| Compound | Space group | Case | Method | Remark | Result |
|---|---|---|---|---|---|
| Ga2Mg3Pt6Sb | No. 139 | - | DFT (r2SCAN) | - | elastic shear modulus 40 GPa; Young's modulus of elasticity 103 GPa |
| AlLaO6SrTi | No. 146 | Au interstitial | the study of a defect (r2SCAN, against HSE06's band edges) | - | defect formation enthalpy at mid-gap EF under the growth conditions most favourable to the defect 7.53 eV; gold interstitial defect formation energy relative to the pure element, with the Fermi level at midgap 7.53 eV |
| Ir4Si3Te(100) surface | No. 14 | - | DFT (r2SCAN) | - | work function φ 4.47 eV |
| CsO2Sc | No. 129 | - | r2SCAN+rVV10 | - | E_form -2.96 eV/atom |
| TaO2 | I41/a | - | DFT (r2SCAN) | - | E_form -2.85 eV/atom |
| Sb2Sn3Te3 | No. 160 | - | r2SCAN+rVV10 | - | E_form -0.20 eV/atom |
| GeLa3Te2 | No. 164 | - | r2SCAN+D4 | - | magnetization M 0.00 μB per atom |
| Hf11N15 | No. 12 | - | DFT (r2SCAN) | the magnetic order is undecided | magnetization M 0.04 μB per atom |